Computed values

crystal & system & functional & remark & result \\
\hline
Ti at the Mo(110)/TaN(0001) coincidence interface with Ta-terminated WC-type TaN & preferred site, area per solute 1.05 nm², surface cell ratio 15:14, relative rotation 0.4°, residual TaN strain 1.4% / -0.7% & r²SCAN & an idealized interface, with no sites tried inside the TaN & shortest Ti-Mo distance from the solute 2.67 Å; Bader charge of the Ti solute 1.21 e; Hirshfeld magnetic moment of the Ti solute 0.00 μB; Voronoi volume of the Ti solute 15.8 Å³ \\
the gas-phase reaction cyclo[CH2CHCHCH2CHCHCHCH] → cyclo[CH2CHCHCHCHCHCHCH] + H & - & optB88-vdW//PBE0-D3(BJ) & - & reaction enthalpy at 298 K 286.9 kJ/mol \\
gaseous TaI & name: tantalum monoiodide & CCSD(T)//ωB97X-D3(BJ) & not checked against measurements; includes a large, rough spin-orbit shift; a ground state's spin is unsure & adiabatic electron affinity 1.90 eV \\
gas-phase reaction SiCl(CH3)3 + Si(OH)3(Si(OH)3) → Si(CH3)3(Si(OH)3) + SiCl(OH)3 & second reactant: a molecular model of an oxygen vacancy, which is an Si-Si bond; surface modeled: silica & r²SCAN-D4//ωB97X-D3(BJ) & not checked against measurements & reaction enthalpy at 298 K 7.8 kJ/mol \\
reduced-density amorphous InGaZnO$_4$ (ρ = 5.53 g cm⁻³) & O atom (bonded to 2 In and 1 Ga at 1.89 to 2.11 Å), quenched sample no. 2, free of defects & r²SCAN & such values missed their lab check; a learned potential made the glass & quadrupole coupling C_Q of ¹⁷O 4.72 MHz; field-gradient asymmetry η 0.47 \\
reaction Cu(dmap)* + H* → Cu* + Hdmap* on Cu(111) & Hdmap: 1-dimethylamino-2-propanol, dmap: 1-dimethylamino-2-propoxide & optB88-vdW//rev-vdW-DF2 & the same calculation in rev-vdW-DF2 missed its lab check; the saddle is only one stage's, and another may be higher; DFT didn't follow the whole path & activation barrier from the separately adsorbed reactants 0.87 eV \\
HfO$_2$($\bar{1}$11) (monoclinic, clean surface) & surface O atom (bonded to 2 Hf, and to C of the adsorbate; level with the adsorbate-free surface's top heavy atom) beside intact adsorbed HCOOH, coverage = 0.76/nm2 & HSE06 ΔSCF on r²SCAN+rVV10 geometries & its lab check passed, but had no case like this; at best metastable, as a reacted form is lower & core-level O 1s binding energy (from the vacuum level of the adsorbate-free surface, calibrated to one measured line) 536.69 eV; core-level O 1s binding-energy shift (relative to the substrate's own line) 1.21 eV \\
MgSiO$_3$ in the amorphous state & - & r²SCAN+rVV10 & a learned potential made the glass & density 2.81 g/cm³ \\